Simulation summary

When a short-circuited Ru(0001)/HfO2(111)/Ru(0001) capacitor with a polar Pca2_1 film (6 cation planes thick, hcp Ru strained to fit the film, abrupt single-domain model, polarization counted from cubic fluorite, with 1/2 F added for each outermost cation at its top interface, polarized away from the top interface, planes counted from the interface that the polarization points away from) is calculated with r2SCAN+rVV10 (remark: not checked against measurements), the mean cation Bader charge q_Bader in cation plane 1 is 2.64 e, the mean cation Bader charge q_Bader in cation plane 2 is 2.66 e, the mean cation Bader charge q_Bader in cation plane 3 is 2.66 e, the mean cation Bader charge q_Bader in cation plane 4 is 2.66 e, the mean cation Bader charge q_Bader in cation plane 5 is 2.66 e and the mean cation Bader charge q_Bader in cation plane 6 is 2.52 e.